Simulation summary

Q: What does r2SCAN meta-GGA give for Li5Cu2Ge2 in P-3m1?
A: The magnetization M is 0.00 Bohr magnetons per atom.

Task: estimate the r2SCAN meta-GGA result for β-hafnium molybdate.
Answer: magnetization M 0.00 Bohr magnetons per atom

Task: estimate the r2SCAN meta-GGA result for AgYTe2 in P3m1.
Answer: magnetization M 0.00 Bohr magnetons per atom

Q: What does r2SCAN meta-GGA give for YFe2Al2 in I4/mmm?
A: The magnetization M is 0.00 Bohr magnetons per atom.